When WTiO4 [Cmmm] is calculated with CHGNet 0.3.0 (machine-learned potential) (remark: doubtful: it relaxed to a cell whose proportions differ from the given one's by over 8%), the average volume per atom is 11.5 Å³/atom.
We ran LAK on ZrHfCN [No. 160] and found that its DOS near E_F (about ±0.2 eV) is 0.230 states/eV per atom and its mean Fermi speed is 8.735 10⁵ m/s.
We ran LDA on YSc₂N₃ [No. 12] and found that its shortest Sc–X distance (X in the first shell) is 2.234 Å and its largest Sc–ligand distance in the first coordination shell is 2.288 Å.
When Hf₄ZrTa₅Si₆ [No. 143] (+1.2% (0001) biaxial strain) is calculated with PBEsol, the average volume per atom is 17.3 Å³/atom.
We ran PBE+U on nickelous oxide (NiO) [No. 166] and found that its bulk elastic modulus is 197 GPa. Experimentally, NiO (R-3m) has a bulk modulus of 173.3 GPa (trigonal, single crystal, 296 K, adiabatic, Hill average, ultrasonic pulse).
We ran PBE on MnAlO₃ [No. 2] (+2.4% (001) biaxial strain) and found that its cell parameter a is 4.928 Å, its cell parameter along the b axis is 5.065 Å, its c is 5.154 Å, its density ρ is 4.333 g/cm³, its mean NN distance is 1.895 Å and its shortest Mn–X distance (X in the first shell) is 1.887 Å.
When NbWMo₂Te₈ [No. 187] is calculated with rVV10, the DOS near E_F (about ±0.4 eV) is 0.286 states/eV per atom.
When Pd₂NiSn [No. 59] (lattice parameters set to Ag₂NiSn values) is calculated with PBEsol (remark: doubtful), the DOS near E_F (about ±0.2 eV) is 0.592 states/eV per atom.